First-principles data

1. Zn_5/θ-TaN(0001):NH (1 ML, on the next N sites), energetically preferred flat adsorption geometry: PBEsol (remark: an idealized termination) smallest Zn-Zn separation within the cluster 2.65 Å, shortest distance to a surface H atom 2.47 Å, Σq_Bader over the cluster atoms 0.08 e, net Hirshfeld spin moment of the cluster 0.0 μ_B, E$_{adh}$, frozen free-cluster reference (positive = bound) 0.80 eV